Computed values

compound  symmetry  case  theory  remark  result
MnSbTe4  C2/m  -  r2SCAN+rVV10  -  computed Eg (with SOC) 0.00 eV
(10-10) Nb3Ba4O12 surface  P63mc  top layer half a layer of O, then Ba3Nb2O3, 4 O, Ba3Nb2O3, 6 O and Ba2Nb2O2 and, on the other side, top layer half a layer of O, then Ba2Nb2O2, 6 O and Ba3Nb2O3  DFT (r2SCAN)  -  surface energy γ̄ (mean of top and bottom surfaces) 0.79 J/m²; azimuthally averaged mean surface stress (tensile > 0) 0.0 N/m
(10-1) double perovskite ScSr2SbO6 surface  P21/c  top layer O, then O and O  DFT (r2SCAN)  -  energy of occupied surface states above the valence band maximum 0.40 eV; unoccupied surface-state depth (Ec − Ess) 1.31 eV; scalar surface stress ½ Tr f (positive if tensile) 0.8 N/m
MgCdSi2As4  I-4  Fe on Mg's site, in the growth that favours it most  r2SCAN with HSE06 band edges  -  ΔEf(q = +2) with the Fermi energy at the VBM 1.10 eV; ΔEf(q = +1) with the Fermi energy at the VBM 0.57 eV; ΔEf(q = 0) with the Fermi energy at the VBM 0.84 eV; ΔEf(q = -1) with the Fermi energy at the VBM 2.17 eV; ΔEf(q = -2) with the Fermi energy at the VBM 4.67 eV
Ag4SiO4 (silver orthosilicate)  P42/n  point defect N_O  r2SCAN with HSE06 band edges  further charges may be stable  number of unpaired electrons in the 0 charge state 1; number of unpaired electrons in the -1 charge state 0.00
CdCu2SiSe4  Pmn21  point defect F_Se, 4b site (0.23, 0.16, 0.64), under growth conditions most favorable to the defect  r2SCAN with HSE06 band edges  further charges may be stable  defect formation energy E^f for a mid-gap Fermi level 1.54 eV
ScOCl (scandium oxychloride)  Pmmn  point defect Va_Cl  r2SCAN+rVV10 with HSE06 band edges  further charges may be stable  zero-phonon line energy E_ZPL for capture of a hole by the defect with charge 0 4.49 eV; relaxation energy E_rel (hole capture, initial charge 0) 1.03 eV; average phonon energy for hole capture in charge state 0 49 meV; Huang–Rhys factor S (lower bound, hole capture, q = 0) 20.9; crossing-point barrier for nonradiative multiphonon hole capture by the center in charge state 0 2.89 eV; photoluminescence peak energy for radiative recombination of a valence-band hole with the defect in charge state 0 3.46 eV
SnCdAg2S4  I-42m  point defect Sn_Cd  r2SCAN+rVV10 with HSE06 band edges  further charges may be stable  (0/2+) thermodynamic transition level above the valence band edge 0.62 eV; (0/2+) thermodynamic transition level below the conduction band edge 0.69 eV
In3AgP2Te2  P-4m2  point defect Ag_In, Wyckoff 1d, x = 0, y = 0, z = 0.5, most favourable chemical potentials for this defect  r2SCAN+rVV10 with HSE06 band edges  further charges may be stable  defect formation energy E^f for a mid-gap Fermi level 1.21 eV
KEr(SO4)2 (potassium erbium double sulfate)  P21/c  (021) surface plane, top layer K (out of KS), then O, O, K, O, S (out of KS) and S, from the bulk band edges  hybrid DFT (HSE06)  4f levels left out  valence band maximum below the vacuum level 8.2 eV
Cu2HgGeSeS3  Cm  (110) surface, ending in half a plane of Hg over Se, from the bulk band edges  hybrid DFT (HSE06)  -  electron affinity (EA) 4.3 eV
CaHAsO4·H2O  Pbcn  Si on As's site, in the growth that favours it most  r2SCAN+rVV10 with HSE06 band edges  further charges may be stable  defect formation energy E^f for a mid-gap Fermi level 0.73 eV